Simulation summary

According to PBEsol on HSE06 geometries, a complex of a N-for-O substitution and a S-for-O substitution in baddeleyite-type hafnia (charge 0, spin 1/2, on the O site with 4 Hf at a mean 2.20 Å and the O site with 3 Hf at a mean 2.08 Å, about C1 symmetry, nucleus: Hf with 6 O at 2.04 to 2.27 Å and 1 S at 2.43 Å, 4.15 Å from the atom with the most spin) (remark: this charge is never the stable one; the isotropic part lacks core polarization) has a ¹⁷⁷Hf isotropic hyperfine parameter a_iso of 18.5 MHz and a dipolar ¹⁷⁷Hf hyperfine coupling constant T (A∥ = a_iso + 2T) of 2.07 MHz.